Computed values

compound; space group; system; functional; remark; result
fcc Ag; -; substitutional W, 1/27 substitution; r2SCAN; doubtful; near-Fermi-level density of states (DOS, window half-width ≈ 0.4 eV) 0.433 states/eV per atom
orthorhombic Ge2 Sc5 Te2; Cmce; neutral Te vacancy, periodic cell with 36 atoms; LDA; -; near-Fermi-level density of states (DOS, window half-width ≈ 0.4 eV) 0.916 states/eV per atom
TaReSi; P31m; -; r2SCAN+SOC; -; near-Fermi-level density of states (DOS, window half-width ≈ 0.4 eV) 0.532 states/eV per atom
tetragonal Al2 Ni1 O4; I41/amd; Al-site Hf, 1/8 substitution; r2SCAN; doubtful: the cell isn't fully relaxed; "near-Fermi-level density of states (DOS, window half-width ≈ 0.4 eV) 0.186 states/eV per atom; spin polarization near EF -100 %; M_tot per cell 7 μB; largest atomic spin magnetic moment 1.584 μB"